DFT results

We ran PBEsol ΔSCF on r²SCAN+rVV10 geometries on a surface O atom (bonded to 3 Al; accepting an H bond from O; 2.9 Å below the adsorbate-free surface's top heavy atom) beside intact adsorbed SiMeCl3 on amorphous Al2O3 with 7.2 OH groups/nm² (surface coverage 0.90 nm⁻²) (remark: its lab check passed, but had no case like this; one small patch, and a learned potential made the glass; the surface is metastable, as it has a lower form; at best metastable, as a reacted form is lower; a bond of the surface opens) and found that its O 1s BE (vs. E_vac of the adsorbate-free surface, one-point calibration to experiment) is 536.03 eV and its O 1s CLS relative to the substrate component is -0.02 eV.

When an O atom (in C12H15HfO; bonded to H and Hf; accepting 2 H bonds from O) of the adsorbed product of the step O-Hf(MeCp)2(OMe)* + H2O → O-Hf(MeCp)2(OH)* + MeOH (earlier: Hf(MeCp)2Me(OMe) binds at O-H and loses Me as CH4) on α-cristobalite SiO2(101) slab with single (Q3) silanols at a coverage of 4.9 nm⁻² (surface coverage 0.61 nm⁻²) is calculated with PBEsol ΔSCF on r²SCAN+rVV10 geometries (remark: its lab check passed, but had no case like this; the product may have lower forms), the O 1s BE (vs. E_vac of the adsorbate-free surface, one-point calibration to experiment) is 537.53 eV and the O 1s CLS relative to the substrate component is -0.42 eV.

When an O atom (in C8H11O2Si; bonded to C and Si, and to Hf of the surface; one of 2 alike) of the adsorbed product of the step O-H* + SiPh(OMe)3 → O-SiPh(OMe)2* + MeOH on hydroxylated (-111) face of monoclinic-phase HfO2 bearing 2.3 terminal and 2.3 bridging OH groups per square nanometer (surface coverage 0.76 nm⁻²) is calculated with PBEsol ΔSCF on r²SCAN+rVV10 geometries (remark: its lab check passed, but had no case like this; the product may have lower forms), the O 1s BE (vs. E_vac of the adsorbate-free surface, one-point calibration to experiment) is 537.18 eV and the O 1s CLS relative to the substrate component is 1.84 eV.